DFT results

At the r²SCAN level, Y₃Ni₁₉B₁₀ in C2/m shows a mean Y Bader volume of 13.1 Å³, a mean Ni Bader volume of 10.9 Å³ and a mean B Bader volume of 7.9 Å³. According to r²SCAN+rVV10, C₁₆H₂₀O₂ in P1̄ has a ΔE_hull of 133 meV atom⁻¹, a cohesive energy of 4.80 eV atom⁻¹ and a density of 1.31 g cm⁻³.